Q: What does DFT-PBE give for Na$_{5}$Pb$_{2}$O$_{6}$ (P$\bar{3}$1m)?
A: The DOS within ~0.4 eV of E$_{F}$ is 0.124 states/eV per atom.

Q: What does DFT (LDA) give for CrTiCN (Cm) (-0.75% equibiaxial strain in (001))?
A: The DOS within ~0.4 eV of E$_{F}$ is 0.533 states/eV per atom and the maximum local spin moment is 1.191 μB.

Q: What does DFT-PBEsol give for WTaZrC3 (P-3m1) (P-3m1-type order, 0% pairs of dissimilar atoms)?
A: The DOS within ~0.4 eV of E$_{F}$ is 0.326 states/eV per atom and the ΔE relative to the P3m1 configuration is 23.35 meV atom⁻¹.

Task: estimate the r2SCAN+rVV10 result for Ca2Mn2N (P4/mmm) (+1% biaxial strain in the (001) plane, other dimensions held).
Answer: DOS within ~0.4 eV of E$_{F}$ 0.646 states/eV per atom